Computed values

crystal & symmetry & system & method & result \\
\hline
Nb$_{2}$Sn & Cmmm & - & WC & density of states N(E) averaged over approximately E$_{F}$ ± 0.2 eV 0.610 states/eV per atom \\
In$_{3}$NAsSb & P3m1 & -1% uniaxial strain along [1-100] & DFT (PBEsol) & density of states N(E) averaged over approximately E$_{F}$ ± 0.2 eV 0.194 states/eV per atom; direction-averaged ρλ 59.60 10⁻¹⁶ Ω m²; strain energy 0.221 meV atom⁻¹; axial stress under uniaxial loading (tensile positive) -0.360 GPa \\
CoRh$_{2}$Au & I-4m2 & - & AM05 & density of states N(E) averaged over approximately E$_{F}$ ± 0.2 eV 1.764 states/eV per atom; average v$_{F}$ 2.162 10⁵ m/s; spin polarisation near the Fermi level -17.65 %; maximum atom-resolved spin moment 1.950 μ_B \\
cubic perovskite BaMoO$_{3}$ & Pm-3m & -2% uniaxial strain along [111] & r2SCAN meta-GGA & density of states N(E) averaged over approximately E$_{F}$ ± 0.2 eV 0.377 states/eV per atom; strain energy 4.065 meV atom⁻¹; axial stress under uniaxial loading (tensile positive) -4.976 GPa \\